DFT results

[rSCAN] CuAl2-type iron distannide, nonmagnetic calculation: density of states within about 0.4 eV of the Fermi level = 1.094 states/eV per atom
[PET-MAD-S 1.6 (machine-learned potential)] Au2Zn [Fd-3m]: volume = 18.7 Å³ per atom
[r2SCAN] nickel: bulk modulus = 218 GPa [experiment: bulk modulus = 177.3 GPa (fcc)]
[PBE+D3(BJ)] Cs3BrI2 [C2/m], at 6 GPa: volume = 35.8 Å³ per atom
[PBE] Ni20Sn3C6 [Fm-3m]: lattice constant a = 10.58 Å
[RPBE] carborundum [P3m1], uniaxial strain ε = +1% along [0001]: hole mass (harmonic mean over directions) = 0.620 m_e [experiment: unstrained SiC (6H, P63mc): hole mass = 1 m_e (single overall value)]
[PBEsol] GaAlSb2 [P3m1], +1.5% uniaxial strain along [11-20], other dimensions held: mean distance to the nearest neighbour = 2.664 Å, shortest distance from Al to its first shell of neighbours = 2.666 Å, longest distance from Al to its first shell of neighbours = 2.689 Å
[LDA] HMnO2 [P2_1/c], uniaxial strain ε = +1.5% along [100]: net moment = 0.50 μB per atom
[PBE] ordered Ba0.5Sr0.5WO4 [I-4] (remark: doubtful): mean electron mass = 2.10 electron masses
[GW (G0W0@PBEsol)] magnesium monoxide: calculated band gap = 7.37 eV [experiment: band gap = 7.8 eV (magnesia)]
[HSE06] BaEu3O4 [Pm-3m]: net moment = 2.62 μB per atom
[PBE] Li2TiTeO6 [Pmm2]: density = 4.004 g/cm³, mean distance to the nearest neighbour = 1.877 Å, lattice constant a = 3.855 Å, lattice constant b = 7.754 Å, lattice constant c = 3.958 Å, mean distance from the Te site to its 5 nearest neighbours = 1.917 Å
[MACE-MPA-0 (machine-learned potential)] K3SbCl6 [Fm-3m]: volume = 35.9 Å³ per atom
[PBE] ordered In0.5Al1.5O3 [R3]: mean electron mass = 0.35 electron masses
[SCAN] ordered MgS0.75Te0.25 [Pm], uniaxial strain ε = +2.25% along [010]: calculated band gap = 2.77 eV
[PBEsol] Fe3TeO6 [R-3] (remark: not the ground state): volume = 11.2 Å³ per atom